Calculated properties

## VMoCu10 intermetallic (C2/m)
MACE-MPA-0 (machine-learned potential) results
remark: doubtful: the cell and its end members may not have kept one structure
mixing enthalpy with respect to Cmmm VCu5 and Cmmm MoCu5: -4.135 meV per atom